formula; case; functional; remark; result
non-crystalline In–Ga–Zn oxide with [In]:[Ga]:[Zn] = 1:4:1; pristine structure from quench run 1; r2SCAN ΔSCF; "such values missed their lab check; a learned potential made the glass"; "change in the mean O 1s − In 3d binding energy difference relative to crystalline In2O3 0.25 eV; shift of the average ΔBE (O 1s − Ga 2p) from its value in crystalline β-Ga2O3 -0.14 eV; change in the mean O 1s − Zn 2p binding energy difference relative to crystalline ZnO -0.33 eV"
amorphous In-Ga-Zn oxide (In:Ga:Zn = 1:2:1); defect-free, quenched sample 3; LAK ΔSCF on r2SCAN geometries; "such values missed their lab check; a learned potential made the glass"; "change in the mean O 1s − In 3d binding energy difference relative to crystalline In2O3 0.20 eV; shift of the average ΔBE (O 1s − Ga 2p) from its value in crystalline β-Ga2O3 -0.25 eV; change in the mean O 1s − Zn 2p binding energy difference relative to crystalline ZnO -0.14 eV"
amorphous In-Ga-Zn oxide (In:Ga:Zn = 2:1:2); defect-free; r2SCAN ΔSCF; "such values missed their lab check; a learned potential made the glass"; "change in the mean binding-energy difference O 1s less In 3d (relative to crystalline In2O3, highest of 4 quenched samples) 0.12 eV; 1 × standard deviation of the change in the average binding-energy difference, O 1s minus In 3d, over 4 melt-quenched models 0.05 eV; change in the mean binding-energy difference O 1s less Zn 2p (relative to crystalline ZnO, mean over 4 quenched samples) -0.42 eV; change in the mean binding-energy difference O 1s less Zn 2p (relative to crystalline ZnO, lowest of 4 quenched samples) -0.49 eV; change in the mean binding-energy difference O 1s less Zn 2p (relative to crystalline ZnO, highest of 4 quenched samples) -0.33 eV; 1 × standard deviation of the change in the average binding-energy difference, O 1s minus Zn 2p, over 4 melt-quenched models 0.07 eV"
amorphous In-Ga-Zn oxide (In:Ga:Zn = 2:1:1); defect-free; LAK ΔSCF on r2SCAN geometries; "such values missed their lab check; a learned potential made the glass"; "change in the mean binding-energy difference O 1s less In 3d (relative to crystalline In2O3, highest of 7 quenched samples) 0.11 eV; 1 × standard deviation of the change in the average binding-energy difference, O 1s minus In 3d, over 7 melt-quenched models 0.04 eV; change in the mean binding-energy difference O 1s less Zn 2p (relative to crystalline ZnO, mean over 7 quenched samples) -0.41 eV; change in the mean binding-energy difference O 1s less Zn 2p (relative to crystalline ZnO, lowest of 7 quenched samples) -0.54 eV; change in the mean binding-energy difference O 1s less Zn 2p (relative to crystalline ZnO, highest of 7 quenched samples) -0.21 eV; 1 × standard deviation of the change in the average binding-energy difference, O 1s minus Zn 2p, over 7 melt-quenched models 0.11 eV"
amorphous InGaZnO4 with a low mass density of 5.24 g cm⁻³; pristine structure from quench run 5; LAK ΔSCF on r2SCAN geometries; "such values missed their lab check; a learned potential made the glass"; "change in the mean O 1s − In 3d binding energy difference relative to crystalline In2O3 0.01 eV; shift of the average ΔBE (O 1s − Ga 2p) from its value in crystalline β-Ga2O3 -0.25 eV; change in the mean O 1s − Zn 2p binding energy difference relative to crystalline ZnO -0.37 eV"
amorphous InZnO_x (In/Zn = 1/1); pristine structure from quench run 2; LAK ΔSCF on r2SCAN geometries; "such values missed their lab check; a learned potential made the glass"; "change in the mean O 1s − In 3d binding energy difference relative to crystalline In2O3 -0.14 eV; change in the mean O 1s − Zn 2p binding energy difference relative to crystalline ZnO -0.44 eV"
amorphous InZnO_x (In/Zn = 1/2); pristine structure from quench run 2; r2SCAN ΔSCF; "such values missed their lab check; a learned potential made the glass"; "change in the mean O 1s − In 3d binding energy difference relative to crystalline In2O3 0.04 eV; change in the mean O 1s − Zn 2p binding energy difference relative to crystalline ZnO -0.48 eV"
non-crystalline In–Ga–Zn oxide with [In]:[Ga]:[Zn] = 3:1:2; pristine structure from quench run 1; r2SCAN ΔSCF; "such values missed their lab check; a learned potential made the glass"; "change in the mean O 1s − In 3d binding energy difference relative to crystalline In2O3 -0.04 eV; shift of the average ΔBE (O 1s − Ga 2p) from its value in crystalline β-Ga2O3 -0.44 eV; change in the mean O 1s − Zn 2p binding energy difference relative to crystalline ZnO -0.46 eV"
amorphous In-Ga-Zn oxide (In:Ga:Zn = 5:1:6); defect-free, quenched sample 4; LAK ΔSCF on r2SCAN geometries; "such values missed their lab check; a learned potential made the glass"; "change in the mean O 1s − In 3d binding energy difference relative to crystalline In2O3 -0.06 eV; shift of the average ΔBE (O 1s − Ga 2p) from its value in crystalline β-Ga2O3 -0.50 eV; change in the mean O 1s − Zn 2p binding energy difference relative to crystalline ZnO -0.50 eV"
amorphous In-Zn oxide (In:Zn = 5:1); defect-free, quenched sample 2; HSE06 ΔSCF on r2SCAN geometries; "such values missed their lab check; a learned potential made the glass"; "change in the mean O 1s − In 3d binding energy difference relative to crystalline In2O3 -0.18 eV; change in the mean O 1s − Zn 2p binding energy difference relative to crystalline ZnO -0.34 eV"
amorphous In-Zn oxide (In:Zn = 1:3); defect-free, quenched sample 1; HSE06 ΔSCF on r2SCAN geometries; "such values missed their lab check; a learned potential made the glass"; "change in the mean O 1s − In 3d binding energy difference relative to crystalline In2O3 -0.04 eV; change in the mean O 1s − Zn 2p binding energy difference relative to crystalline ZnO -0.55 eV"
non-crystalline In–Ga–Zn oxide with [In]:[Ga]:[Zn] = 10:1:1; pristine structure; r2SCAN ΔSCF; "such values missed their lab check; a learned potential made the glass"; "change in the mean binding-energy difference O 1s less In 3d (relative to crystalline In2O3, highest of 4 quenched samples) -0.03 eV; 1 × standard deviation of the change in the average binding-energy difference, O 1s minus In 3d, over 4 melt-quenched models 0.06 eV; change in the mean binding-energy difference O 1s less Zn 2p (relative to crystalline ZnO, mean over 4 quenched samples) -0.54 eV; change in the mean binding-energy difference O 1s less Zn 2p (relative to crystalline ZnO, lowest of 4 quenched samples) -0.63 eV; change in the mean binding-energy difference O 1s less Zn 2p (relative to crystalline ZnO, highest of 4 quenched samples) -0.34 eV; 1 × standard deviation of the change in the average binding-energy difference, O 1s minus Zn 2p, over 4 melt-quenched models 0.13 eV"